First-principles data

* As5 Ce1 Sn4 (R-3m, No. 166): DFT-r2SCAN (remark: the magnetic order is undecided) maximum local magnetic moment 1.02 Bohr magnetons, saturation magnetisation μ_0M_s 0.00 T, magnitude of the spin polarisation of the Fermi-level density of states 0.0 %, magnetic energy difference ΔE = E_other − EFM (lowest-energy other order) 0.0 meV per magnetic atom